Simulation summary

According to r2SCAN, ZnO (P63mc) with Mo on 1.39% of the Zn sites (5.9×10²⁰ cm⁻³) (periodic array of neutral dopants, at the undoped r2SCAN lattice, site symmetry 3m) (remark: not checked against measurements) has a mean nearest-neighbor distance of Mo of 1.953 Å, a shortest nearest-neighbor distance of Mo of 1.922 Å, a longest nearest-neighbor distance of Mo of 2.047 Å, a displacement of Mo from the lattice site of 0.36 Å, a magnetic moment per dopant of 2.03 μB and a mean nearest-neighbor distance of the replaced atom in the undoped host of 1.973 Å.